DFT results

Compound; Space group; System; Functional; Remark; Result
wurtzite GaN; P63mc; B on Ga's site next to Ca on Ga's site, charge 0, spin 1/2, about Cs symmetry, nucleus: N with 4 Ga at 1.94 to 1.95 Å, 2.99 Å from the atom with the most spin, mean of 2 alike; DD-PBE0 on HSE06 geometries; -; "isotropic ¹⁴N hfcc 4.07 MHz; ¹⁴N anisotropic hyperfine constant b (A∥ = a + 2b) 2.81 MHz; Voronoi spin population of the atom 0.050 electrons"
wurtzite AlN; P63mc; Li on Al's site next to Si on Al's site, charge 0, spin 1/2, about C1 symmetry, nucleus: N with 3 Al at 1.88 to 1.89 Å and 1 Li at 2.36 Å, with the most spin; PBEsol on HSE06 geometries; -; "isotropic ¹⁴N hfcc 14.0 MHz; ¹⁴N anisotropic hyperfine constant b (A∥ = a + 2b) 25.3 MHz; ¹⁴N quadrupole coupling constant e²qQ/h 3.78 MHz; Voronoi spin population of the atom 0.545 electrons"
zinc blende boron nitride; -; Mg_B-Mg_B associate, charge 0, spin 1, about C2v symmetry, nucleus: N with 3 B at 1.50 to 1.51 Å and 1 Mg at 1.81 Å, 3.05 Å from the atom with the most spin, mean of 4 alike; PBEsol on HSE06 geometries; "probably depends on the cell's size; a mean over unlike nuclei or directions"; "isotropic ¹⁴N hfcc 0.85 MHz; ¹⁴N anisotropic hyperfine constant b (A∥ = a + 2b) 1.79 MHz; ¹⁴N quadrupole coupling constant e²qQ/h -2.56 MHz; Voronoi spin population of the atom 0.068 electrons"